single Cu_N substitutional defect in the first atomic layer of TiN(100), off-site relaxation of Cu
functional: rev-vdW-DF2
Cu z-coordinate relative to the top atoms of the clean slab (positive towards vacuum): 1.29 Å
shift of Cu from its lattice site: 1.29 Å
d_min(Cu–Ti): 2.65 Å
q_Bader(Cu): -0.70 e
maximum host-atom displacement: 0.14 Å